Simulation summary

According to HSE06 hybrid DFT, AgCu2LaBi2 in P-3m1 (remark: doubtful: it includes the strain energy of another functional's geometry) has an E_form of -0.37 eV atom⁻¹. At the r2SCAN meta-GGA level, orthorhombic Nb₃WMo₃ in Fmm2 (-1.5% axial strain in the [010] direction) shows a longest Nb bond length in the first coordination shell of 3.322 angstrom and an average lateral strain of 0.541 %. At the SevenNet-0 (machine-learned potential) level, orthorhombic TiMo₅NiPt in Pmm2 shows a bulk modulus of 244 GPa. According to DFT (PBEsol), cubic Sc₄P₃Bi in Pm3̄m (using the Y₄P₃Bi cell parameters) has a G_VRH of 35.22 GPa, a VRH-averaged elastic modulus E of 82.17 GPa, an elastic stiffness constant C11 of 86.14 GPa, an elastic stiffness constant C12 of 18.55 GPa, an elastic stiffness constant C44 of 36.20 GPa and a Poisson's ratio (Hill) of 0.167. At the rMS-RPBEl level, Nb2MoRu4Ag in P4/mmm (-2% biaxial strain in the (001) plane) shows a volume per atom of 15.2 Å³/atom. According to r2SCAN meta-GGA, hexagonal YPdGa in P6̄2m has a theoretical density of 7.492 g/cm3, an average nearest-neighbour interatomic distance of 2.770 angstrom, an a-axis length of 7.334 angstrom, a c-axis length of 3.783 angstrom and a mean bond length between the Ga site and its 4 nearest neighbours of 2.718 angstrom. At the vdW-DF level, trigonal SnPt₂S₂Se₄ in P3m1 (+1.2% axial strain in the [11̄00] direction) shows a mean density of states in a window of roughly ±0.2 eV centred on EF of 0.111 states/eV per atom. At the HSE06+D3 level, triclinic C₄H₈N₂O₂Se in P1̄ (under 4.5 GPa) shows an a-axis length of 5.593 angstrom, a length of lattice vector b of 6.391 angstrom, a c-axis length of 8.254 angstrom, a theoretical density of 2.344 g/cm3, an average nearest-neighbour interatomic distance of 1.164 angstrom and a minimum first-shell distance around C of 1.070 angstrom. At the r2SCAN meta-GGA level, orthorhombic Na₂CdGeSe₂Te₂ in Fmm2 (remark: doubtful) shows a hole effective mass (harmonic mean over directions) of 0.760 m_e. At the DFT (PBEsol) level, beta-Si3N4 in P63/m shows a hole effective mass (harmonic mean over directions) of 1.004 m_e. At the r2SCAN meta-GGA level, hexagonal La2O3 in P-3m1 (+1.8% shear strain between [11-20] and [1-100]) shows an elastic strain energy of 0.717 meV/atom and a tangential stress of 0.770 GPa. According to SevenNet-l3i5 (machine-learned potential), Ru2VO6 in P-421m has a volume per atom of 10.7 Å³/atom.